Calculated properties

DFT-r2SCAN predicts that monoclinic Sc₆SbSe₅ in C2/m has a 450 nm reflectance of 26 %, a 550 nm reflectance of 18 %, a 633 nm reflectance of 23 % and a 650 nm reflectance of 29 %. DFT-r2SCAN gives tetragonal HfAl₂Ge in I4/mmm a 450 nm reflectance of 61 %, a 550 nm reflectance of 59 %, a 633 nm reflectance of 57 % and a 650 nm reflectance of 56 %. DFT-r2SCAN gives Sr2Pd4GaSb3 in P-4m2 a 450 nm reflectance of 28 %, a 550 nm reflectance of 59 %, a 633 nm reflectance of 58 % and a 650 nm reflectance of 60 %. DFT-r2SCAN predicts that tetragonal Y₂RuPt in P4/mmm has a 450 nm reflectance of 43 %, a 550 nm reflectance of 53 %, a 633 nm reflectance of 56 % and a 650 nm reflectance of 57 %.